DFT results

When a free-standing (-111) slab of monoclinic (P21/c) Hf0.5Zr0.5O2 with 5 cation layers (Hf and Zr in alternate planes, with 6 H2O taken up on each face per 44 Å² cell) is calculated with r²SCAN on r²SCAN+rVV10 geometries (remark: not checked against measurements), the relative energy ΔE taking the bulk m-phase (P21/c) and isolated H2O at 0 K as zero is -247.9 meV per cation.
When a free-standing (100) film of 6 cation layers cut from monoclinic (P21/c) HfO2 (with 4 H2O taken up on each face per 27 Å² cell) is calculated with r²SCAN+rVV10 (remark: not checked against measurements), the relative energy ΔE taking the bulk m-phase (P21/c) and isolated H2O at 0 K as zero is -275.3 meV per cation.